First-principles data

m-hafnium(IV) oxide, nitrogen atom occupying an oxygen lattice site, oxygen site having 4 hafnium neighbours, mean distance 2.20 Å, excess of spin-up over spin-down worth 1 μB at charge 0 and 0 μB at charge -1, charge 0 relaxed to a metastable form by r²SCAN (remark: one charge is never the lowest (negative U)) => generalized coordinate change ΔQ, charge states 0/-1 2.87 amu^½ Å, maximum atomic displacement between charge states 0 and -1 0.15 angstrom
elemental silicon (Si), copper substitutional, total magnetic moment 1 μB for q = 0 and 0 μB for q = -1 by r²SCAN (remark: the spin is unsure) => generalized coordinate change ΔQ, charge states 0/-1 3.21 amu^½ Å, maximum atomic displacement between charge states 0 and -1 0.19 angstrom